{"compound": "silicon", "space_group": "Fd3̄m", "system": "1/6[112̄](111) slip, glide-set plane", "method": "r²SCAN", "slip vector length [Å]": 2.223}
{"compound": "low-density a-InGaZnO₄ model with ρ = 4.75 g·cm⁻³", "system": "O atom (bonded to 2 In and 1 Zn at 1.92 to 2.18 Å), no defects, quench #6", "method": "r2SCAN with semicore states", "remark": "such values missed their lab check; a learned potential made the glass", "quadrupole coupling C_Q of ¹⁷O [MHz]": 3.97}
{"compound": "SiO₂(101) (α-cristobalite, 4.9 surface Cl/nm²)", "system": "inhibitor layer of aniline (bound by aniline + Cl* → C6H6N* + HCl), 1.63 nm² slab cell, inhibitor loading 0.6 molecules/nm²", "method": "r2SCAN+rVV10", "remark": "this layer may not form", "mean length of the N-Si bonds to the surface [Å]": 1.69, "mean Bader charge of a molecule's largest adsorbed fragment [e]": -0.79, "change in the cell's dipole moment from the uninhibited surface (positive if its positive end points outward) [e Å]": 0.12}
{"compound": "[Fe(H₂O)₆]³⁺(aq) + C₄H₄O₆²⁻(aq) ⇌ [Fe(C₄H₄O₆)(H₂O)₄]⁺(aq) + 2 H₂O", "system": "ligand, in any protonation state: L-tartrate", "method": "ωB97M-V/SMD//B3LYP-D4 with no outer waters", "remark": "this method missed its lab check; the method's mean absolute error on like measurements is 8.1 log units", "log10 of the binding constant at 25 °C": 23.3, "standard Gibbs energy of reaction at 25 °C [kJ/mol]": -132.7}
{"compound": "interstitial H near the interface of Si₃N₄ on the polar faces of GaN", "system": "0.2 Å into the amorphous Si3N4 from interface 2, the N face, (000-1), of GaN against Si3N4, bonded to 1 N at charge +1, bonded to 1 N at charge -1, Fermi level at the VBM of GaN, against H2 molecules", "method": "r²SCAN", "remark": "one site in one model; the H stays a proton, with its electrons on the stack's own atoms; its depth differs with its charge; not checked against measurements", "formation energy (charge -1) [eV]": 1.86}
{"compound": "reaction [Cr(OH)₃(H₂O)₃](aq) ⇌ [Cr(OH)₄(H₂O)₂]⁻(aq) + H⁺(aq)", "method": "LC-ωPBE-D3(BJ)/SMD//B3LYP-D4 with no outer waters and a literature proton hydration energy", "remark": "the same calculation in ωB97M-V/SMD missed its lab check; the method's mean absolute error on like measurements is 4.1 log units", "pKa at 25 °C": 13.0}
{"compound": "Al₃Ni", "space_group": "Pnma", "system": "Ni_Al–V_Al defect complex", "method": "r²SCAN", "remark": "this method missed its lab check on diffusion in compounds; its lowest form is Ni vacancy plus 2 × Ni on Al's site", "effective formation energy (stoichiometric crystal at 300 °C) [eV]": 2.46}
{"compound": "N on O's site in amorphous In-Ga-Zn oxide (In:Ga:Zn = 3:2:1)", "system": "at an O site originally bonded to Zn at 2.01 Å, In at 2.04 Å, In at 2.10 Å", "method": "r²SCAN", "remark": "a learned potential made the glass; not checked against measurements, and a related check on crystals missed; a single hole may be bound too weakly; one site in one model", "transition level below conduction band (+1/0) [eV]": 0.52, "transition level below conduction band (0/-1) [eV]": 0.61, "transition level above valence band (+1/0) [eV]": 0.58, "transition level above valence band (0/-1) [eV]": 0.49}
{"compound": "amorphous HfO₂ with 6.7×10¹⁴ OH/cm²", "system": "reaction O-H* + Hf(NMe2)4 → O-Hf(NMe2)3* + HNMe2 (Hf(NMe2)4 = tetrakis(dimethylamido)hafnium) at a full inhibitor layer of hexafluoroacetylacetone (enol) (bound by Hhfac + OH* → C5HO2F6* + H2O; 2.5 per nm²), 1.19 nm² surface unit cell", "method": "HSE06-D3(BJ)//r2SCAN+rVV10", "remark": "not checked against measurements; a surface atom is drawn up, over an unknown barrier; an unconfirmed saddle; one patch of a glass that a learned potential made", "transition-state energy (relative to the separated reactants) [eV]": 1.88, "activation barrier (from the adsorbed state) [eV]": 2.46, "shift of the transition-state energy by the inhibitor (inhibited less uninhibited surface, each at its best site) [eV]": 3.93}
{"compound": "gas-phase DI channel e⁻ + CoFCl → 2e⁻ + CoCl⁺ + F", "method": "PBE0-D3(BJ)//ωB97X-D3(BJ)", "remark": "not checked against measurements", "thermochemical threshold energy at 0 K [eV]": 13.61}
{"compound": "p(2×1)-O/Mo(110) (0.5 ML, threefold hollow)", "system": "C atom (bonded to H, O and C, and to 2 Mo of the surface) of intact adsorbed MeCHO, adsorbate coverage of 0.89 per nm²", "method": "r2SCAN+rVV10", "bond length C-H [Å]": 1.10, "bond length C-O [Å]": 1.40, "bond length C-C [Å]": 1.51, "shortest bond length C-Mo (to the surface) [Å]": 2.36, "longest bond length C-Mo (to the surface) [Å]": 2.69, "height above the adsorbate-free surface's top heavy atom [Å]": 0.9}
{"compound": "in-layer molybdenum interstitial in freestanding single-layer 2H-MoS₂ biaxially compressed by 2%", "method": "rev-vdW-DF2", "remark": "the same atoms are lower as another defect; not checked against measurements", "binding energy of the free neutral atom to the sheet (positive if bound) [eV]": 1.82}